r²SCAN+rVV10 gives a free-standing (-111) film of 6 cation layers cut from monoclinic (P21/c) ZrO2 (with 2 H2O taken up on each face, doped with 2 Al for Zr and 1 O vacancy per 44 Å² cell, dopants in the second cation layer) (remark: not checked against measurements) an avg. effective CN of Al of 5.4, a mean Al–ligand bond length of 1.891 Å, a mean QTAIM charge of Al of 2.52 e, a shortest Al–Al distance of 3.26 Å, a minimum distance between Al and the oxygen vacancy of 2.38 Å and an average change in host bond vectors far from the dopant sites of 0.08 Å.
r²SCAN+rVV10 gives a β-Ga2O3(100) slab in vacuum (6 cation layers, bulk space group C2/m) (1 aluminum in place of gallium per 35 Å² cell, outermost cation layer, clean surfaces, 2×1, Miller indices from a 12.2×3.0×5.8 Å cell) (remark: not checked against measurements) an avg. effective CN of Al of 4.0, a mean Al–ligand bond length of 1.794 Å, a mean QTAIM charge of Al of 2.48 e and an average change in host bond vectors far from the dopant sites of 0.00 Å.